At the RPBE level, Nb segregated at the Σ3 (112)[1-10] symmetric tilt grain boundary in fcc Ir (solute coverage of one atom per 0.72 nm²) (remark: the same calculation in r2SCAN missed its lab check) shows an E<sub>seg</sub> at the most favorable segregation site, relative to a substitutional site in bulk Ir (negative if bound) of 0.14 eV.